Calculated properties

[r²SCAN+rVV10] PbThF8 [P-1]: E_ST(h⁺) = 1.89 eV, separation between the STH level and the top of the valence band = 4.08 eV
[r2SCAN meta-GGA] KSiBO4 [P31c]: E_ST(h⁺) = 0.54 eV, separation between the STH level and the top of the valence band = 1.77 eV
[r2SCAN meta-GGA] normal spinel ZnLi2Cl4: E_ST(h⁺) = 0.88 eV, separation between the STH level and the top of the valence band = 2.71 eV, hole hopping activation energy E_a = 0.20 eV
[r2SCAN meta-GGA] BiSrO2I [Cmmm]: E_ST(h⁺) = 0.17 eV, separation between the STH level and the top of the valence band = 0.61 eV
[r2SCAN meta-GGA] Li2Ca4O5 [P-3m1]: E_ST(h⁺) = 0.39 eV, separation between the STH level and the top of the valence band = 1.43 eV
[r²SCAN+rVV10] YCsO2 [P6_3/mmc]: E_ST(h⁺) = 0.32 eV, separation between the STH level and the top of the valence band = 1.20 eV
[r2SCAN meta-GGA] YLiCs2F6 [Fm-3m]: E_ST(h⁺) = 1.74 eV, separation between the STH level and the top of the valence band = 4.70 eV
[r2SCAN meta-GGA] orthorhombic ScLaO3 [Pnma]: E_ST(h⁺) = 0.36 eV, separation between the STH level and the top of the valence band = 1.21 eV
[r2SCAN meta-GGA] Rb2SnTeO6 [R3]: E_ST(h⁺) = 1.05 eV, separation between the STH level and the top of the valence band = 2.69 eV
[r²SCAN+rVV10] Rb4ICl3 [Im-3m]: E_ST(h⁺) = 0.81 eV, separation between the STH level and the top of the valence band = 2.44 eV
[r2SCAN meta-GGA] trirutile TiLi2F6: E_ST(h⁺) = 1.75 eV, separation between the STH level and the top of the valence band = 4.20 eV, hole hopping activation energy E_a = 0.58 eV
[r2SCAN meta-GGA] matlockite-type CaHCl: E_ST(h⁺) = 0.99 eV, separation between the STH level and the top of the valence band = 3.58 eV
[r²SCAN+rVV10] β-ZnB4O7: E_ST(h⁺) = 0.42 eV, separation between the STH level and the top of the valence band = 1.62 eV
[r2SCAN meta-GGA] 9R perovskite BaSiO3: E_ST(h⁺) = 0.55 eV, separation between the STH level and the top of the valence band = 1.99 eV
[r2SCAN meta-GGA] HfSr2O4 [Pbca]: E_ST(h⁺) = 0.75 eV, separation between the STH level and the top of the valence band = 1.96 eV
[r2SCAN meta-GGA] Mo2AlCsO8 [P-3m1]: E_ST(h⁺) = 0.50 eV, separation between the STH level and the top of the valence band = 1.51 eV
[r²SCAN+rVV10] TiSrO3 [R-3c]: E_ST(h⁺) = 0.19 eV, separation between the STH level and the top of the valence band = 0.95 eV
[r2SCAN meta-GGA] Na7O2Cl3 [I4/mmm]: E_ST(h⁺) = 0.96 eV, separation between the STH level and the top of the valence band = 2.19 eV
[r2SCAN meta-GGA] PbTa2O6 [C2/c]: E_ST(h⁺) = 0.38 eV, separation between the STH level and the top of the valence band = 1.18 eV
[r2SCAN meta-GGA] CdK2SiO4 [P2_1]: E_ST(h⁺) = 0.64 eV, separation between the STH level and the top of the valence band = 1.67 eV
[r2SCAN meta-GGA] Cs2Sn2O3 [Pnma]: E_ST(h⁺) = 0.43 eV, separation between the STH level and the top of the valence band = 1.17 eV
[r2SCAN meta-GGA] powellite (MoCaO4): E_ST(h⁺) = 0.41 eV, separation between the STH level and the top of the valence band = 1.36 eV
[r²SCAN+rVV10] SnCsBr2Cl [Pnma]: E_ST(h⁺) = 0.91 eV, separation between the STH level and the top of the valence band = 2.21 eV
[r2SCAN meta-GGA] P2O5 [Fdd2]: E_ST(h⁺) = 1.31 eV, separation between the STH level and the top of the valence band = 2.98 eV